Calculations on Ru(CH₃)F₄* + H* → RuF₄* + CH₄* on Ru(0001) with r2SCAN+rVV10//rev-vdW-DF2 (remark: this method puts whole depositions too far uphill) yield a reaction energy (each species adsorbed separately) of 0.16 eV.
Calculations on an O atom (bonded to 2 Ga; to 1 In and 2 Ga without the defect; 2.71 Å from the defect) at an O vacancy holding one H (charge -1; as H on metal; the missing O was bonded to 1 In, 1 Ga and 2 Zn; nearest metals Zn at 2.0 Å, Ga at 2.0 Å, In at 2.1 Å, Zn at 2.3 Å and Zn at 3.4 Å) in amorphous indium gallium zinc oxide with an atomic ratio of In:Ga:Zn = 1:1:2 with HSE06 on r2SCAN geometries (remark: such values missed their lab check; a learned potential made the glass; it may ionize in a larger cell; metals trap two of the electrons, and in HSE06 such forms are almost never as stable as charge +1) yield a quadrupole coupling C_Q of ¹⁷O of -4.88 MHz.
Calculations on H2 adsorbed on a full inhibitor layer of ethanol (bound by EtOH + OH* → C2H5O* + H2O; 3.4 per nm²) on amorphous SiO₂ with 4.1 OH per 100 Å² of surface (1.45 nm² cell) with rev-vdW-DF2//r2SCAN+rVV10 (remark: r2SCAN+rVV10 missed its lab check on layers' densities and losses; one patch of a glass that a learned potential made; the slab has a lower form) yield a molecular adsorption energy (negative if bound) of -0.12 eV.
With LAK, we obtain for V_O in TiN(001)/m-HfO₂(010)/TiN(001) with 7.5×10¹⁴ cm⁻² extra O (7.4 Å from the electrode's outer plane at interface 1, in the monoclinic HfO2, at a site bonded to 3 Hf, 9.4×10¹³ per cm²) (remark: one site in one model; a lone defect's would differ; not checked against measurements) a formation energy at the electrode's Fermi level (against O2 molecules) of 6.09 eV, a scavenging energy to move this site's O into the electrode (negative if favourable) (on an inner site of the electrode's N, which is pushed towards the interface or into it) of 5.52 eV, a scavenging energy to move this site's O into the electrode (negative if favourable) (in a vacancy of N that the electrode already has) of 0.91 eV and an energy to move this site's O to the nearer interface (negative if favourable) of 3.84 eV.
With optB88-vdW//rev-vdW-DF2, we obtain for PFO adsorbed on Rh(111) (remark: the same calculation in rev-vdW-DF2 missed its lab check) a formation energy (against H2O(g), PH3(g), HF(g) and H2(g)) of -2.54 eV.
Calculations on SiH₃CH₂CHCH₂ adspecies on the Si-terminated (011) surface of IrSi (cell axes b < a < c) with rev-vdW-DF2 (remark: a pose with a barely broken bond is lower; some starts fell apart, so it may be short-lived) yield a zero-point energy change on adsorption of 0.03 eV, a net Bader charge on the adsorbate of -0.69 e, a work function change on adsorption (one adsorbate per 1.57 nm²) of -0.14 eV and a highest harmonic wavenumber of the adsorbate of 2990 cm-1.
Calculations on diffusion of interstitial H in TaB₂ (space group P6/mmm, no. 191) (no tunneling, in the fastest direction, within the (001) plane) with r2SCAN+rVV10 + harmonic transition-state theory on rescaled r2SCAN geometries and vibrations (remark: not checked against measurements; the real crystal is probably full of vacancies, unlike this ideal one; most of the impurity would be trapped at vacancies, so a measured diffusivity would be lower) yield a log10 of the diffusivity in m²/s (100 °C) of -12.4, a log10 of the diffusivity in m²/s (400 °C) of -9.8, a log10 of the diffusivity in m²/s (800 °C) of -8.6, an activation energy of diffusion (Arrhenius slope at 400 °C) of 0.44 eV and a log10 of the diffusion prefactor D0 in m²/s (400 °C) of -6.5.
With r2SCAN meta-GGA, we obtain for interstitial H in amorphous In-Ga-O with an In/Ga atomic ratio of 1/1 (charge +1, as a hydroxyl whose O is bonded to Ga at 1.94 Å, In at 2.22 Å, with the next O 2.43 Å from H) (remark: a learned potential made the glass; this method's wavenumbers just missed their lab check) a harmonic O-H stretch wavenumber of 3709 cm-1, a O-H bond length of 0.968 Å and a Bader charge of H of 0.58 e.